| crystal | symmetry | case | method | result |
|---|---|---|---|---|
| ClZr | - | freestanding sheet, bilayer, one layer rotated by 180°, Cl directly above Cl | LDA | bilayer binding energy 0.113 J m-2 |
| InGaS2 | - | sheet, two layers, parallel, S over Ga | HSE06@PBE | computed E_gap 2.21 eV |
| SnS2 | - | sheet, two layers, turned 180°, S over S | PBE+D3(BJ) | EA 5.27 eV |
| GePd₂Si | #26 | - | WC | cell volume per atom 15.4 Å3/atom |